DD-PBE0 on HSE06 geometries predicts that the F-Ga pair (F_O–Ga_Zr) in baddeleyite (ZrO2) (charge +1, spin 1/2, on the O site with 3 Zr at a mean 2.09 Å, about C1 symmetry, nucleus: Zr with 7 O at 2.04 to 2.33 Å, 2.33 Å from the atom with the most spin) (remark: a lower, rearranged state exists; the isotropic part is numerically unsure by about 3 MHz; the isotropic part lacks core polarization) has an isotropic hyperfine parameter a for zirconium-91 of 6.55 MHz.